Computed values

La₂Pt₃AgGa₄ (P4̄m2) was studied in r²SCAN, where its L* value equals 79, its a* coordinate in CIELAB color space equals 3, its b* equals 5 and its CIELAB chroma equals 5.

RbNaPuCl₆ (P3̄1c) was studied in r²SCAN+U, where its atomic volume equals 34.1 A^3/atom.